Simulation summary

- MgBiO3 [R-3], neutral H interstitial, 70-atom cell, from the pure elements: SevenNet-0 (machine-learned potential) defect formation energy -1.53 eV
- IrNaS2 [No. 164], (10-10) surface, 9.4 Å film: DFT-HSE06 surface energy γ 0.94 J/m²